| formula | space group | theory | result |
|---|---|---|---|
| Be2CoS3 | I-4m2 | r²SCANh | volume 16 Å³ per atom |
| KBa2SbO | P4/mmm | HSE06 hybrid DFT | calculated least direct gap 0.83 eV |
| Cs2MnCl4 | I4/mmm | r²SCAN+U+rVV10 | strain at the best match to ZnO(0001) that keeps its symmetry 3.9 %; smallest cell that fits ZnO(0001) within 2% 54 Å²; strain at the best simple match to Ni(001) that keeps its symmetry 3.9 %; strain at the best simple match to ZnO(0001) 3.9 % |
| Be3Co2S5 | I-4m2 | r2SCAN meta-GGA | largest atomic moment 2.15 μB; magnetisation 0.00 T; lead of parallel spins over the best other order -190 meV per magnetic atom |